We ran r²SCAN, from the optical spectrum on Ta4Tc [I4/m, No. 87] and found that its plasma energy of the free electrons is 5.84 eV.
When In3VO7 [Cmcm, No. 63] is calculated with DD-r²SCANH with spin-orbit coupling, the calculated band gap is 2.92 eV.
When tricopper germanide [Pm-3m, No. 221] is calculated with r2SCAN, the spin polarisation of the current, negative for the minority spin is 0.00 %, the lowest plasma frequency of any direction is 8.53 eV, the highest plasma frequency of any direction is 8.53 eV, the resistivity times mean free path is 7.4 10⁻¹⁶ Ω m², the resistivity times mean free path, along the best axis is 7.4 10⁻¹⁶ Ω m² and the resistivity times mean free path, along the worst axis is 7.4 10⁻¹⁶ Ω m².
When tetragonal barium dioxide [I4/mmm, No. 139] is calculated with strained cells' levels (r²SCAN, without spin-orbit coupling), the electrons' deformation potential is 1.5 eV.
When Ag2B2SeS3 [C2, No. 5] is calculated with r2SCAN, the net moment is 0.00 μB/atom.
We ran r2SCAN on La2CuGa [Amm2, No. 38] and found that its energy of formation is -0.40 eV/atom.
We ran r2SCAN on Zr3In2N [P4132, No. 213] (remark: the magnetic order is undecided) and found that its largest atomic moment is 0.06 μB, its magnetisation is 0.05 T, its size of the spin polarisation at Fermi level is 37 % and its lead of parallel spins over the best other order is 2 meV per magnetic atom.
We ran r2SCAN on the (11-1) surface of Ba4Ce2In2O11 [Pm] (remark: may be polar) and found that its surface energy is 0.93 J/m2.
When a (311)-oriented PaPt2Al surface [Fm-3m, No. 225] is calculated with r2SCAN (remark: perhaps lowered by a distortion), the surface energy is 1.12 J/m2.
We ran r2SCAN on SrSb [P-62m, No. 189] and found that its bulk modulus is 34 GPa.
When dibarium ferrite [P4/mmm, No. 123] is calculated with r²SCAN+U, the calculated band gap is 1.51 eV.
When europium thioaluminate [Fddd, No. 70] (temperature: 300) is calculated with r2SCAN, the share of the heat-carrying phonons' scattering that is by four-phonon collisions at 300 K by the Boltzmann equation in r2SCAN is 6.1 % and the free path beyond which half of the heat is carried at 300 K by the Boltzmann equation in r2SCAN is 73.2 nm.
We ran r²SCAN+rVV10 on kesterite-type Cu2ZnGeTe4 and found that its shear modulus is 27 GPa and its Young's modulus is 70 GPa.
We ran r²SCAN+rVV10, with independent particles on HgZrS2 [C2/m, No. 12] and found that its film's extinction coefficient k at 365 nm is 1.49 and its film's refractive index n at 365 nm is 2.20.
When Cs2CoO3 [Cmce, No. 64] is calculated with r²SCAN+U, the density is 4.76 g/cm³ and the energy above competing phases is -17 meV/atom.
We ran HSE06 on BiCuTe2 [P3m1] (remark: without spin-orbit coupling) and found that its calculated band gap is 1.04 eV.